formula & space group & method & density of states within about 0.2 eV of the Fermi level [states/eV per atom] \\
\hline
Sr-La-Ru-Sn compound SrLaRu$_{2}$Sn$_{2}$ & P4mm & optB88-vdW & 0.802 \\